Within r²SCAN, the Zr₉S₂ (001) surface (P2₁/c, #14) is found to have a surface energy σ of 1.43 J/m2.